When HfPd9Bi2 [No. 123] is calculated with r²SCAN, the optical dielectric constant (real part, 633 nm) is 2.6 and the imaginary relative permittivity (2nk) at 633 nm is 33.

When Cs2U2W2O13 [No. 2] is calculated with r²SCAN, the nearest-neighbour W–O distance is 1.74 angstrom, the nearest-neighbour U–O distance is 1.80 angstrom and the nearest-neighbour Cs–O distance is 3.09 angstrom.

When Ba2La2NiW2O12 [No. 166] is calculated with r²SCAN+U, the size of the La NMR quadrupolar coupling CQ is 49.3 MHz, the highest-frequency La NQR line is 10.6 MHz, the nickel electric field gradient (Vzz) is 0.014 ×10²¹ V/m², the Ni quadrupolar asymmetry parameter ηQ is 0.00, the size of the Ni NMR quadrupolar coupling CQ is 0.054 MHz and the highest-frequency Ni NQR line is 0.027 MHz.

When CuFeIO6 [No. 7] is calculated with r²SCAN, the E(VB) − E(VB−1) in the spin channel of the valence-band maximum is 0.00 eV.

When Rb4BiH [No. 63] is calculated with r²SCAN+rVV10, the Bader volume averaged over Rb sites is 33.8 Å³, the Bader volume averaged over Bi sites is 83.5 Å³ and the Bader volume averaged over H sites is 17.8 Å³.

We ran r²SCAN on Hf2TiIn [No. 123] and found that its hafnium electric field gradient (Vzz) is -12.9 ×10²¹ V/m², its Hf quadrupolar asymmetry parameter ηQ is 0.45, its size of the Hf NMR quadrupolar coupling CQ is 1053 MHz, its highest-frequency Hf NQR line is 221 MHz, its titanium electric field gradient (Vzz) is -3.38 ×10²¹ V/m² and its Ti quadrupolar asymmetry parameter ηQ is 0.16.

We ran r²SCAN on La3Ga3Al2SnO14 [P321] and found that its Bader partial charge averaged over La sites is 2.24 e, its Bader partial charge averaged over Ga sites is 1.96 e, its Bader partial charge averaged over Al sites is 2.55 e, its Bader partial charge averaged over Sn sites is 2.57 e and its Bader partial charge averaged over O sites is -1.45 e.

When Ba2Pd12Sn7 [No. 147] is calculated with r²SCAN, the Sn 5p PDOS per atom integrated over occupied states is 2.7 and the DOS-weighted average of E − EF over occupied Sn 5p states is -3.17 eV.

We ran r²SCAN+rVV10 on C4H12AlF5N10 [No. 43] and found that its energy above the convex hull is 85 meV per atom, its cohesive energy (E_coh) is 4.45 eV/atom and its theoretical density is 1.94 g/cm³.

When Rb2PuO2Br4 [No. 12] is calculated with r²SCAN+U, the nearest-neighbour Pu–O distance is 1.73 angstrom, the nearest-neighbour Pu–Br distance is 2.84 angstrom and the nearest-neighbour Rb–Br distance is 3.54 angstrom.

We ran r²SCAN on Sc2Sn [No. 194] and found that its Bader partial charge averaged over Sc sites is 1.16 e and its Bader partial charge averaged over Sn sites is -2.32 e.

When Zr2Sb [No. 12] is calculated with r²SCAN, the average interband contribution to Im(ε) in the 800–2500 nm range is 29.

We ran r²SCAN+rVV10 on Cu2TiSe3 [No. 11] and found that its elastic stiffness C44 is 29.0 GPa, its elastic stiffness C55 is 20.3 GPa, its elastic stiffness C66 is 14.8 GPa, its elastic stiffness C15 is 5.6 GPa, its elastic stiffness C25 is 10.1 GPa and its elastic stiffness C35 is 22.8 GPa.

We ran r²SCAN on CaIrSi [No. 62] (remark: metallic, and in good metals electrons carry most of the heat) and found that its B/G is 2.11, its vl is 5.02 km/s, its speed of sound (transverse waves) is 2.70 km/s, its average speed of sound is 3.02 km/s, its Debye temp. is 344 K and its minimum lattice thermal conductivity κ_min is 0.85 W/(m K).

When BaAg2Ga2 [No. 139] is calculated with r²SCAN (remark: metallic, and in good metals electrons carry most of the heat), the B/G is 2.66, the vl is 3.47 km/s, the speed of sound (transverse waves) is 1.74 km/s, the average speed of sound is 1.95 km/s, the Debye temp. is 203 K and the minimum lattice thermal conductivity κ_min is 0.47 W/(m K).

We ran r²SCAN+rVV10 shifted to the HSE06 gap on SbSe2 [No. 12] and found that its static refractive index n(0) is 3.53, its electronic contribution to the dielectric constant is 12.5, its real part of the complex refractive index at 589 nm is 4.40, its birefringence in the long-wavelength limit is 0.715, its birefringence Δn at 589 nm is 1.427 and its direct optical absorption onset E_onset at 1 μm⁻¹ is 1.35 eV.

We ran r²SCAN+rVV10 on NbNi2Se3 [P21/m] and found that its unscreened plasma frequency is 1.80 eV, its r.m.s. Fermi speed is 2.00 ×10⁵ m/s, its ρ0λ product is 34.3 ×10⁻¹⁶ Ω m², its smallest principal plasma frequency is 0.94 eV, its max. plasma freq. is 2.62 eV and its ρλ along the most favorable axis is 17.6 ×10⁻¹⁶ Ω m².

When Mn2CoGaN [C2/m] is calculated with r²SCAN, the unscreened plasma frequency is 2.08 eV, the r.m.s. Fermi speed is 2.52 ×10⁵ m/s, the ρ0λ product is 30.6 ×10⁻¹⁶ Ω m², the smallest principal plasma frequency is 1.79 eV, the max. plasma freq. is 2.40 eV and the ρλ along the most favorable axis is 23.5 ×10⁻¹⁶ Ω m².

When Nb2Zn3Ga3 [No. 47] is calculated with r²SCAN, the incompressibility is 138 GPa.

We ran r²SCAN on Fe6Ge2C [No. 123] and found that its cell volume per atom is 12 Å^3/atom.

We ran r²SCAN on NdCrAsO [No. 129] and found that its optical dielectric constant (real part, 633 nm) is 5.9 and its imaginary relative permittivity (2nk) at 633 nm is 5.5.

We ran r²SCAN on MgPd3Sb [No. 10] and found that its cell volume per atom is 18 Å^3/atom.

We ran r²SCAN+rVV10 on CoS [No. 12] and found that its nearest-neighbour Co–S distance is 2.18 angstrom.

We ran r²SCAN+rVV10 on Sr2ZnSbN [No. 11] and found that its elastic stiffness C44 is 34.5 GPa, its elastic stiffness C55 is 26.6 GPa, its elastic stiffness C66 is 36.5 GPa, its elastic stiffness C15 is 6.5 GPa, its elastic stiffness C25 is 1.5 GPa and its elastic stiffness C35 is 4.9 GPa.